Calculated properties

formula	symmetry	system	functional	chemical isomer shift of tin relative to SnO₂ or CaSnO₃ [mm/s]	Sn quadrupole splitting [mm/s]	V_zz(Sn) [×10²¹ V/m²]	asymmetry parameter of the electric field gradient at Sn
ZnAlSn₂As₄	I4̄2m	119Sn Mössbauer parameters	r2SCAN+rVV10	2.24	0.22	-2.61	0.00
Sc6SnAs3P2	C2/m	119Sn Mössbauer spectrum	r²SCAN	2.14	1.34	-14.3	0.91